First-principles data

* alpha-quartz silica, S–Cu complex (S_{O}–Cuᵢ), charge 0, spin 1/2, about C1 symmetry, nucleus: O with 2 Si at 1.64 Å and 1 Cu at 2.15 Å, 2.15 Å from the atom with the most spin: PBEsol on HSE06 geometries (remark: this charge is never the stable one) isotropic hyperfine parameter a for ¹⁷O -18.0 MHz, axial component of the ¹⁷O hyperfine tensor, (A∥ − A_iso)/2 -1.66 MHz, e²qQ/h for ¹⁷O -4.47 MHz, Voronoi atomic spin population ρ 0.018 electrons
* Dy2O3 in Ia-3, Er on Dy's site, on the 8a site with 6 O neighbours at a mean 2.28 Å: DD-RSH-CAM (remark: this charge state isn't settled) nearest-neighbour Er–O distance, charge state +2 2.13 Å, magnitude of the Er displacement from its lattice site for defect charge +2 0.34 Å, nearest-neighbour Er–O distance, charge state +1 2.17 Å, magnitude of the Er displacement from its lattice site for defect charge +1 0.13 Å, nearest-neighbour Er–O distance, charge state -2 2.26 Å, magnitude of the Er displacement from its lattice site for defect charge -2 0.21 Å
* hydroxyl-terminated MgO(111) slab with 13.1 bridging OH per nm², modified by substituting Br for 9.8 OH per nm², 0.92 nm² cell: r2SCAN+rVV10 (remark: a rebuilt layer, which a real surface needn't reach) n_bb,broken per simulation cell 7
* amorphous In-Zn oxide (In:Zn = 1:2), Zn atom (bonded to 4 O; 2.42 Å from the defect) at interstitial H (charge -1; as H on metal; nearest metals Zn at 1.6 Å, In at 2.2 Å, Zn at 2.4 Å, In at 3.1 Å and Zn at 3.1 Å): r²SCAN (remark: such values missed their lab check; a learned potential made the glass; usually not the lowest form at this charge) zinc-67 quadrupolar coupling C_Q -18.0 MHz, electric-field-gradient (EFG) asymmetry η 0.55
* amorphous In-Ga-Zn oxide (In:Ga:Zn = 2:1:2), Zn atom (bonded to 4 O; 2.53 Å from the defect) at interstitial H (charge +1; as a hydroxyl; nearest metals Zn at 2.5 Å, In at 2.6 Å, In at 2.7 Å, Zn at 2.9 Å and In at 3.1 Å): HSE06 on r2SCAN geometries (remark: such values missed their lab check; a learned potential made the glass) zinc-67 quadrupolar coupling C_Q -16.7 MHz
* the gas-phase dissociative electron attachment e⁻ + Mn(CF3)(CO)5 → Mn(CF3)(CO)4⁻ + CO: PBE0-D3(BJ)//ωB97X-D3(BJ) (remark: not checked against measurements) thermochemical threshold at 0 K -1.06 eV
* gallium zinc oxide (amorphous, 1 Ga per 2 Zn), Ga atom (bonded to 4 O; 1.92 Å from the defect) at an O vacancy (charge +2; the missing O was bonded to 1 Ga and 2 Zn; nearest metals Ga at 1.9 Å, Zn at 2.6 Å, Zn at 3.0 Å, Ga at 3.0 Å and Zn at 3.6 Å): LAK on r2SCAN geometries (remark: such values missed their lab check; a learned potential made the glass) ⁷¹Ga NMR quadrupolar coupling parameter C_Q 25.1 MHz
* O interstitial near the amorphous HfO₂/amorphous SiO₂ interface, 3.4 Å into the amorphous HfO2 from interface 2, bonded to 2 O at charge +2, bonded to 4 Hf at charge -2: HISS (remark: one site in one model; includes a wider rearrangement of the stack; the defect moves or rebonds away from this site; the same calculation in HSE06 missed its lab check) (0/-2) charge transition level above the VBM of amorphous HfO₂ 2.69 eV
* the gas-phase silylation Cu(iPr-amd) + Si2Cl6 → Cu(SiCl3) + SiCl3N(C(CH3)(NCH(CH3)2))(CH(CH3)2), iPr-amd: N,N'-diisopropylacetamidinate: r2SCAN-D4//ωB97X-D3(BJ) (remark: not checked against measurements; the saddle lies below the separated products) singlet TS enthalpy relative to isolated reactants (T = 298 K) -125.4 kJ mol⁻¹
* indium zinc oxide (amorphous, 1 In per 5 Zn), O atom (neighbours Zn at 1.87 Å (which has 4 O), Zn at 1.89 Å (4 O), In at 2.02 Å (6 O); 2.35 Å from the defect) at an O vacancy holding two H (charge 0; as two H on metals; the missing O was bonded to 2 In and 2 Zn; nearest metals Zn at 2.1 Å, Zn at 2.1 Å, In at 2.2 Å, In at 2.8 Å and Zn at 3.2 Å): r²SCAN (remark: such values missed their lab check; a learned potential made the glass) ¹⁷O C_Q 4.53 MHz, electric-field-gradient (EFG) asymmetry η 0.51
* short-circuited metal-insulator-metal stack (metal: Mo(110), insulator: wurtzite Al₀.₆₇Sc₀.₃₃N(0001)), 8 cation planes thick, ordered alloy with zigzag chains of the rarer cation, bcc Mo strained to fit the film, abrupt single-domain model, with Hf in place of all the outermost cations at its top interface, polarized toward the top interface, planes counted from the interface that the polarization points away from: r2SCAN+rVV10 (remark: not checked against measurements) out-of-plane polar cation–anion displacement δ_z in cation plane 7 0.50 Å, out-of-plane polar cation–anion displacement δ_z in cation plane 8 0.90 Å
* shorted metal-ferroelectric-metal structure of Pca2_1 Hf₀.₅Zr₀.₅O₂(001) with O-terminated RuO₂(100) as top and bottom electrodes, 10 cation planes thick, ordered alloy, rutile RuO2 strained to fit the film, abrupt single-domain model, polarization counted from cubic fluorite: spin-polarized r2SCAN+rVV10 on geometries relaxed without spin (remark: the same calculation in HSE06 missed its lab check; sensitive to spin) n-type Schottky barrier with polarisation pointing away from the interface 3.59 eV, n-type SBH (polarization into the interface) 1.85 eV, depth of the valence-band maximum below the electrode Fermi level (P away from the interface) 0.99 eV, hole barrier height for polarization directed toward the interface 2.74 eV
* reaction Rh(cod)(Cp)* → Rh(cyclo[CCHCHCHCH])(cod)* + H* on Rh(211) precovered with 7.3 CO per nm², 1.78 nm² cell, cod: 1,5-cyclooctadiene: rev-vdW-DF2 (remark: this method missed its lab check on clean surfaces' barriers) transition-state energy referenced to the vapour-phase reactant -0.94 eV, ΔE_a,app (covered − clean), with gas-phase reference states 1.76 eV
* shorted parallel-plate capacitor made of (0001)-oriented WZ Zn₀.₆₇Mg₀.₃₃O and (111)-oriented, silicon-terminated NiSi₂ electrodes, 8 cation planes thick, ordered alloy with zigzag chains of the rarer cation, fluorite-type NiSi2 strained to fit the film, abrupt single-domain model: r2SCAN+rVV10 (remark: not checked against measurements) out-of-plane strain at the film centre with respect to bulk constrained to the same in-plane lattice 0.0 %, average out-of-plane polar displacement of cations relative to anions in the bulk 0.61 Å
* indium gallium oxide (amorphous, 1 In per 5 Ga), Ga atom (neighbours O at 1.83, 1.84, 1.99 and 2.26 Å; H at 1.57 Å; nearest metal In at 3.05 Å; 1.57 Å from the defect) at interstitial H (charge -1; as H on metal; nearest metals Ga at 1.6 Å, In at 2.1 Å, Ga at 3.0 Å, Ga at 3.0 Å and Ga at 3.3 Å): r²SCAN (remark: not checked against measurements; a learned potential made the glass; usually not the lowest form at this charge; without the cell's charged background, about 0.2 eV higher per unit of positive charge; with the core hole its sign may differ) initial-state Ga 1s core-level binding energy shift relative to the Ga average in the defect-free film -0.39 eV, initial-state ΔBE(Ga 1s) vs. the same atom without the defect -0.43 eV
* monoclinic HfO2 in P21/c, Ba on Hf's site next to Zr on Hf's site, charge -2: r²SCAN (remark: such values missed their lab check) O 1s binding energy shift relative to defect-free bulk in the initial-state approximation (single atom 0.9 Å from the defect centre) -0.94 eV, O 1s binding energy shift relative to defect-free bulk in the initial-state approximation (single atom 2.4 Å from the defect centre) -0.90 eV, O 1s binding energy shift relative to defect-free bulk in the initial-state approximation (single atom 2.5 Å from the defect centre) -0.40 eV, O 1s binding energy shift relative to defect-free bulk in the initial-state approximation (single atom 2.6 Å from the defect centre) -0.85 eV, O 1s binding energy shift relative to defect-free bulk in the initial-state approximation (single atom 2.8 Å from the defect centre) -0.29 eV, initial-state O 1s BE shift vs. pristine bulk (one atom at 3.1 Å from the defect center, lower-valued of 2 distinct environments there) -0.47 eV
* gas-phase ligand exchange Ni(CH2CHCH2)Cp + SiH2I2 → NiCpI + SiH2ICH2CHCH2: transition-state theory with Eckart tunneling on PW6B95-D3(BJ)//ωB97X-D3(BJ) (remark: not checked against measurements; needs a change of spin, so may be far slower; another path, which needs no crossing of spins, may set the rate) base-10 logarithm of the bimolecular rate constant in cm³ molecule⁻¹ s⁻¹ for the triplet path at 100 °C in the high-pressure limit -24.6, base-10 logarithm of the bimolecular rate constant in cm³ molecule⁻¹ s⁻¹ for the triplet path at 200 °C in the high-pressure limit -22.5, base-10 logarithm of the bimolecular rate constant in cm³ molecule⁻¹ s⁻¹ for the triplet path at 300 °C in the high-pressure limit -21.1, base-10 logarithm of the bimolecular rate constant in cm³ molecule⁻¹ s⁻¹ for the triplet path at 400 °C in the high-pressure limit -20.1
* AlN with dual cation substitution by Sr (4.17%) and Hf (4.17%) in the layered-hexagonal (h-BN-type) phase, layers held planar, stress-free, one quasi-random Al44Sr2Hf2N48 cell: HSE06 on r2SCAN+rVV10 geometries (remark: not checked against measurements) valence band offset relative to the wurtzite phase (anion-aligned) 0.61 eV, CBM offset from the wurtzite phase with alignment at the anions -0.05 eV
* amorphous Ga₂O₃ (a-Ga₂O₃), Ga atom (with a share of the trapped electrons; neighbours O at 1.85, 1.90 and 1.93 Å; nearest metal Ga at 2.47 Å; 3.62 Å from the defect) at interstitial H (charge -1; as a hydroxyl; nearest metals Ga at 2.4 Å, Ga at 2.4 Å, Ga at 2.6 Å, Ga at 2.6 Å and Ga at 2.6 Å): HSE06 ΔSCF on r2SCAN geometries (remark: not checked against measurements; a learned potential made the glass; metals trap two of the electrons; includes a lasting rearrangement of the glass; without the cell's charged background, about 0.2 eV higher per unit of positive charge) Ga 2p BE shift vs. mean Ga BE of the defect-free film -0.87 eV
* monoclinic zirconium dioxide, Mg–Si complex (Mg_{Zr}–Si_{Zr}), charge -1, spin 1/2, about C1 symmetry, nucleus: O with 1 Si at 1.60 Å, 1 Zr at 2.10 Å and 1 Mg at 2.18 Å, 2.7 Å from the atom with the most spin: HSE (remark: this charge is never the stable one) ¹⁷O HFC principal value A_ii (lowest in magnitude) -0.44 MHz, ¹⁷O A-tensor eigenvalue of intermediate magnitude -0.59 MHz, principal component of A(¹⁷O) with the largest absolute value -15.6 MHz, A_iso^core(¹⁷O) 3.90 MHz
* non-crystalline In₂O₃, reaction In-O + NH3 → In-NH2 + H-O of one molecule with one In-O bond, at one 2.1 Å bond picked for a low transition state, with the attacked In bonded to 5 O, and the leaving O to 4 In at angles of 109°, 122° and 123° to the bond, in the product: r2SCAN+rVV10 (remark: a learned potential made the glass; other bonds change too) Bader effective charge of the In being attacked 1.89 e, Bader charge of the leaving oxygen -1.33 e, Bader charge of the nitrogen from the molecule -1.45 e, transferred-H Bader charge 0.62 e
* zinc-blende CdTe in F-43m, Cl on Te's site next to a vacancy of Cd, in its lowest form at each charge: HSE (remark: not checked against measurements) P_min (q = +1, E_F at VBM), lowest principal value of the elastic dipole tensor P_ij (P > 0 for expansion) -4.1 eV, median eigenvalue of P_ij for q = +1 and E_F = E_v (positive = lattice expansion) 0.1 eV, most positive principal value of the elastic dipole tensor for charge state +1, Fermi level pinned at the VBM (positive for an expansive defect) 1.8 eV
* beta-Si3N4 in P63/m, vacancy of N next to interstitial H, on the N site with 3 Si neighbours at a mean 1.73 Å, net spin 1 μB at charge +1 and 0 μB at charge 0, in a metastable form at charge +1: r²SCAN (remark: one charge is never the lowest (negative U)) ΔQ in the one-dimensional configuration coordinate diagram (+1/0) 2.76 amu^½ Å, maximum atomic displacement between charge states +1 and 0 0.34 Å
* orthorhombic (Pca2_1) ZrO₂(001) ferroelectric capacitor with Mo(110) electrodes at zero bias, 8 cation planes thick, bcc Mo strained to fit the film, abrupt single-domain model, polarization counted from cubic fluorite, with 1 O added for each outermost cation at its top interface, polarized toward the top interface: PBEsol on r2SCAN+rVV10 geometries (remark: not checked against measurements; an energy is sensitive to the k-mesh; includes any change in the interface's reconstruction) excess-oxygen formation energy at the initially stoichiometric interface (uncorrected, chemical potential set by O₂ at 0 K) -3.99 eV per O added